DFT results

At the DFT-PBEsol level, the Bi_Te defect (site 1 of 7) in Cd8SeTe7 (No. 156) (1/21 substitution) (remark: doubtful: the moment doesn't fit the electron count, so bands are partly filled on this k-mesh) shows a total magnetic moment per cell of 0.550 μ_B and a maximum local spin moment of 0.121 μ_B. At the r²SCAN+SOC level, PtAu4 (101) (No. 87) (10.3 Å slab) shows a computed Eg of 0.00 eV. According to DFT-PBEsol, the (001) surface of MgGaAs (C2) (7.5 Å film) has a computed Eg of 0.00 eV. According to DFT-PBEsol, SrPuO4 (11-20) (No. 166) (3.9 Å slab) has a valence band maximum below the vacuum level of 3.65 eV. According to DFT-r2SCAN, InGa4AsSb4 (100) (No. 44) (8.7 Å slab) has a valence band maximum below the vacuum level of 4.87 eV. At the r²SCAN+D3(BJ)-ATM level, a two-dimensional (2D) nanosheet of MgMoO4 (No. 15) (1-layer) shows a valence band maximum below the vacuum level of 8.43 eV. At the DFT-PBEsol level, the P_S defect (site 3 of 4) in RbSbS2 (No. 2) (1/16 substitution) shows a total magnetic moment per cell of 1 μ_B and a maximum local spin moment of 0.294 μ_B. According to HISS, LiCaAs (001) (No. 62) (15.7 Å slab) has a valence band maximum below the vacuum level of 2.94 eV. According to HISS, a two-dimensional (2D) nanosheet of InGa5Te4S2 (No. 8) (2-layer stack) has a me* of 0.31 m_0. According to PET-OMAD-S+D3(BJ) (machine-learned potential), Ga substituting for Cu (site 1 of 2) in kesterite Cu2ZnSnSe4 (I-4) (1 in 8) has a substitution energy of 0.32 eV. At the OFR2 level, the neutral H_i defect in RuCu4Al5 (No. 8) (30-site supercell) shows a density of electronic states g(E) within roughly 0.4 eV on either side of the Fermi level of 0.306 states/eV per atom. According to DFT-PBEsol, the Re_Mn defect (site 1 of 3) in MnGa (No. 166) (1/13 substitution) has a substitution energy of 0.61 eV. According to DFT-PBEsol, SrCuRhSb2 (No. 129) has a lowest zone-centre optic mode frequency (negative when imaginary) of 19.25 1/cm. At the DFT-r2SCAN level, Zr4RuAlC2 (11-20) (No. 187) (4.9 Å slab) shows a mean nearest-neighbor separation of 2.310 angstrom, a slab thickness d between the centres of the outermost atoms of 3.176 angstrom and a min. internuclear distance of 2.137 angstrom. At the DFT-r2SCAN level, the neutral H_i defect in MgCu5 (No. 155) (24-site supercell) shows a maximum host-atom displacement of 0.108 angstrom. At the DFT-r2SCAN level, the P_N defect (next to 4 Ga) in In3Ga2N5 (No. 119) (1/25 substitution) shows a substitution energy of 1.10 eV.